Calculations on trigonal V2YO6 [P-31m] with DFT-LDA yield a net moment of 0.11 μB per atom.
Calculations on tetragonal Pd2Pt2Co [I4/mmm] (at 5 GPa) with DFT-LDA yield a net moment of 0.58 μB per atom.